First-principles data

| Crystal | Space group | Method | Result |
|---|---|---|---|
| VReF<sub>6</sub> | R-3, No. 148 | r2SCAN+U | maximum local magnetic moment 2.21 μB; saturation magnetisation μ_0M_s 0.00 T; ferromagnetic stabilization energy relative to the lowest competing magnetic order -64.9 meV per magnetic atom |
| PbAu<sub>2</sub>O<sub>2</sub> | C2/c, No. 15 | r²SCAN | magnetic moment per atom 0.00 μ_B/atom |